With binary-encounter-Bethe (BEB) theory on G0W0 levels//ωB97X-D3(BJ), we obtain for gaseous WF6 (name: tungsten hexafluoride) (remark: not checked against measurements) a total electron-impact ionization cross section at 500 eV of 6.67 Å² and a total electron-impact ionization cross section at 1000 eV of 4.28 Å².